GaAl2N2P (space group P21), uniaxial [100] strain of +2% by PBE -> d_max from P to its first coordination shell 2.371 Å, average Poisson strain -0.517 %